DFT results

Compound, Method, Remark, Shortest bond from adsorbate B to surface Ir [Å], Shortest bond from adsorbate H to surface Ir [Å], Longest B-H bond length within the adsorbate [Å]
BH3 adsorbed on Ir(211), rev-vdW-DF2, "some starts fell apart, so it may be short-lived", 2.16, 1.88, 1.31